First-principles data

GaIn4P2As3 (Imm2), +2% biaxial strain in the (001) plane / SevenNet-l3i5+D3(BJ) (machine-learned potential) / lowest optical phonon at the zone centre (negative if imaginary): 45.28 cm⁻¹